Calculated properties

compound; space group; method; result
copper manganite; P4_122; DFT-r2SCAN; "largest atomic moment 3.75 μB; magnetisation 0.16 T; lead of parallel spins over the best other order -16 meV per magnetic atom"
Rb2HgCl4; I4/mmm; r²SCAN+rVV10; magnetic moment 0.00 μB per atom